First-principles data

According to r²SCAN+rVV10, Ti₂Ni₃Bi₃ (space group Cm) has a formation energy of -0.25 eV per atom. According to r²SCAN+rVV10, Ge₂Te (space group P3̄m1) has a formation energy of 0.04 eV per atom. At the r²SCAN+rVV10 level, AuSb4P5 (space group P-1) shows a formation energy of 0.00 eV per atom. According to r2SCAN, SrMoN₂ (space group Pna2₁) has a formation energy of -0.73 eV per atom. At the r²SCAN+rVV10 level, SbTe₃ (space group Cmcm) shows a formation energy of 0.07 eV per atom. At the r2SCAN level, Ca₂La₂O₅ (space group C2/m) shows a formation energy of -3.38 eV per atom. As measured, Mo2C (Pbcn) has a formation enthalpy of -52.3 kJ/mol (orthorhombic, 298 K). According to r2SCAN, orthorhombic molybdenum hemicarbide has a formation energy of -0.13 eV per atom. At the r2SCAN level, Fe13V8O32 (space group C2/m) shows a formation energy of -2.05 eV per atom. At the r2SCAN level, LaSc₂Ge₃ (space group P1̄) shows a formation energy of -0.85 eV per atom. At the r2SCAN level, Zr₉C (space group C2/m) shows a formation energy of -0.20 eV per atom. At the r2SCAN level, Fe₅Pd₆Pt₇ (space group Pmm2) shows a formation energy of -0.24 eV per atom. According to r²SCAN+rVV10, indium oxide fluoride (space group Pmmn) has a formation energy of -2.29 eV per atom.